## As1 B2 P1 (space group Cm)
DFT-PBEsol results
energy of formation: -0.2 eV per atom

## Cu1 Ir2 Zn4 (space group Cmmm)
r²SCAN+SOC results
energy of formation: -0.3 eV per atom

## Al1 Cu3 Y2 (space group Cm)
DFT-PBEsol results
energy of formation: -0.3 eV per atom

## Al3 Cu3 S5 Se1 (space group P31m)
DFT (LDA) results
energy of formation: -0.8 eV per atom

## Ba3 O9 Sn2 Ti1 (space group P-3m1)
DFT (r2SCAN) results
energy of formation: -2.8 eV per atom

## Cl1 Po1 (space group C2/m)
rVV10 results
energy of formation: -0.5 eV per atom

## potassium tetrabromopalladate(II) (K<sub>2</sub>PdBr<sub>4</sub>) (space group I4/mmm)
DFT-PBEsol results
energy of formation: -1.3 eV per atom
experimental value: K2PdBr4 (P4/mmm): formation enthalpy = -938.1 kJ/mol, or -1.389 eV/atom (298 K)

## Ir7 Zn1 (space group Fm-3m)
SOGGA results
energy of formation: 0.0 eV per atom

## Al3 Cu1 La1 (space group I4mm)
hybrid DFT (HSE06) results
remark: doubtful: it includes the strain energy of another functional's geometry
energy of formation: -0.5 eV per atom

## In2AlGaB2P6 (space group P1)
PET-OMat-S (machine-learned potential) results
energy of formation: -0.2 eV per atom

## Ti2Ge5C7 (space group R3m)
r²SCAN+SOC results
remark: doubtful: it includes the strain energy of another functional's geometry
energy of formation: 0.2 eV per atom

## Ge3 Si1 Ti1 W1 (space group C2)
PET-OMAD-S (machine-learned potential) results
energy of formation: -0.3 eV per atom